At the WC level, the point defect Pd_Ni (next to 8 Ni and 4 Pt) in Ni₅Pt₂Fe (P4/mmm) (20% Pd-doped) shows a density of states within about 0.4 eV of the Fermi level of 1.217 states/eV per atom, a spin polarisation near the Fermi level of -32.62 %, a net spin moment of the cell of 6.208 μB and a largest spin moment on one atom of 2.925 μB.
At the DFT (PBEsol) level, SnAlNb₆ (Pm-3) shows a density of states within about 0.4 eV of the Fermi level of 1.180 states/eV per atom.
According to DFT (PBE), a nanosheet of TaHfS₂Se₂ (remark: doubtful) has a density of states within about 0.4 eV of the Fermi level of 0.368 states/eV per atom.
According to DFT (PBEsol), NiPdGe₂ (Pmn2₁) has a density of states within about 0.4 eV of the Fermi level of 0.309 states/eV per atom.
According to DFT-LDA, MoTaS₂Se₂ (P-6m2) has a density of states within about 0.4 eV of the Fermi level of 0.373 states/eV per atom.
According to DFT (PBEsol), vanadium on the tantalum site (site 1 of 3) in TaSiC₂ (P3m1) (16.7% V-doped) has a density of states within about 0.4 eV of the Fermi level of 0.320 states/eV per atom.
According to DFT-LDA, a neutral Cl vacancy in ScCu2N2Cl (P-6m2) (24-atom cell) has a density of states within about 0.4 eV of the Fermi level of 0.760 states/eV per atom.
At the optB88-vdW level, the point defect As_Se in ReMoS₃Se (P3m1) (site fraction 1/4) (remark: doubtful: the cells may differ in a second way, such as a distortion that only some of them made, so their differences needn't come from the stated change) shows a density of states within about 0.4 eV of the Fermi level of 0.272 states/eV per atom.
According to DFT (PBE), the point defect Cᵢ⁰ in EuBaSi₄ (P-3m1) (24 atoms per supercell) has a density of states within about 0.4 eV of the Fermi level of 0.744 states/eV per atom, a spin polarisation near the Fermi level of 45.69 %, a net spin moment of the cell of 27.11 μB and a largest spin moment on one atom of 6.661 μB.
According to DFT (PBE), Cu₆PtPd (Fm-3m) has a density of states within about 0.4 eV of the Fermi level of 0.398 states/eV per atom, a shear modulus (Hill average) of 51.07 GPa, a Young's modulus (Hill average) of 138.4 GPa, a highest zone-centre vibration of the computed cell of 241.1 cm⁻¹ and an energy of mixing from PtCu3 and PdCu3 in the Pm-3m structure of -4.913 meV/atom.
At the DFT (PBE) level, the point defect H_O in CuO (P4₂/mmc) (site fraction 1/16) shows a density of states within about 0.4 eV of the Fermi level of 0.533 states/eV per atom.
According to DFT-LDA, P substituting for Se in WTiSe2Te2 (P-6m2) (25% P) has a density of states within about 0.4 eV of the Fermi level of 0.664 states/eV per atom.
At the DFT (PBE) level, the point defect Bᵢ⁰ in AlB2-type ZrB₂ (24 atoms per supercell) shows a density of states within about 0.4 eV of the Fermi level of 0.154 states/eV per atom.
At the DFT (PBE) level, the point defect Sn_Ti in ordered Hf₀.₅Ti₀.₅N (P-6m2) (site fraction 1/9) shows a density of states within about 0.4 eV of the Fermi level of 0.316 states/eV per atom.
At the r2SCAN+SOC level, BiSn₂Sr₄SbP₄ (I4mm) shows a density of states within about 0.4 eV of the Fermi level of 0.231 states/eV per atom and an energy of mixing from Sr2SnBiP2 and Sr2SnSbP2 in the P4mm structure of 1.501 meV/atom.
According to r2SCAN meta-GGA, ZrCo2 (Fd-3m) has a density of states within about 0.4 eV of the Fermi level of 1.176 states/eV per atom.
At the DFT (PBEsol) level, Nb₂Hf₄C₃N₃ (Pm) shows a density of states within about 0.4 eV of the Fermi level of 0.253 states/eV per atom.
According to r2SCAN meta-GGA, MoW₂NbSe₈ (P3m1) has a density of states within about 0.4 eV of the Fermi level of 0.204 states/eV per atom.
According to DFT (PBE), NbReSi4 (C2/m) has a density of states within about 0.4 eV of the Fermi level of 0.207 states/eV per atom.
According to r2SCAN+D3(BJ), WMo2VS8 (Pmm2) has a density of states within about 0.4 eV of the Fermi level of 0.227 states/eV per atom.
At the DFT (PBE) level, Nb2CS2 (R-3m) shows a density of states within about 0.4 eV of the Fermi level of 0.289 states/eV per atom.
At the r2SCAN+rVV10 level, a nanosheet of TiSe₂ shows a density of states within about 0.4 eV of the Fermi level of 0.232 states/eV per atom.
According to DFT (PBEsol), ordered TiSi₀.₅Ge₀.₅ (Pmmm) has a density of states within about 0.4 eV of the Fermi level of 0.629 states/eV per atom.
At the DFT-LDA level, the point defect Sn_Mo (site 2 of 2) in MoN (P6₃/mmc) (25% Sn-doped) shows a density of states within about 0.4 eV of the Fermi level of 0.307 states/eV per atom.
According to DFT (PBE), Al₅Zn₂ (C2/m) has a density of states within about 0.4 eV of the Fermi level of 0.356 states/eV per atom.
At the DFT-LDA level, B substituting for P in a sheet of Ti2Te2P (25% B) shows a density of states within about 0.4 eV of the Fermi level of 0.548 states/eV per atom.
At the rVV10 level, RuTiO₄ (Cmmm) shows a density of states within about 0.4 eV of the Fermi level of 0.527 states/eV per atom, a spin polarisation near the Fermi level of -40.05 % and a largest spin moment on one atom of 1.032 μB.
At the DFT (PBEsol) level, WNbC₂ (P-6m2) shows a density of states within about 0.4 eV of the Fermi level of 0.339 states/eV per atom.
At the DFT (PBE) level, a neutral Ge vacancy (site 2 of 6) in Ge6Si5C (P3m1) (36-atom cell) shows a density of states within about 0.4 eV of the Fermi level of 0.187 states/eV per atom.
According to DFT (PBE), the point defect Vac_N⁰ (next to 1 Mo and 3 Ta) in Mo₂WTaN₄ (P3m1) (32 atoms per supercell) has a density of states within about 0.4 eV of the Fermi level of 0.602 states/eV per atom.
At the DFT (PBEsol) level, the point defect W_Ta in C15 V₂Ta (site fraction 1/8) shows a density of states within about 0.4 eV of the Fermi level of 1.250 states/eV per atom.
At the PBEsol+D3(BJ) level, the point defect Al_Zn (site 1 of 2) in GaZn₂CuSe₄ (R3m) (25% Al-doped, at a (0001) biaxial strain of +1% (ordered structure's axes)) shows a density of states within about 0.4 eV of the Fermi level of 0.299 states/eV per atom.